Simulation summary

* PbZr2SrBa2O9 (space group P-3m1, No. 164): SevenNet-0 (machine-learned potential) enthalpy of formation -2.74 eV/atom
* PbMg5SSe5 (space group R3, No. 146): DFT-PBEsol conduction-band effective mass 0.29 m0
* Nb2WReTe8 (space group Pmm2): DFT-PBEsol theoretical band gap Eg 0.00 eV
* ReBaF6 (space group R-3, No. 148): DFT (LDA) magnetic moment per atom 0.38 μB/atom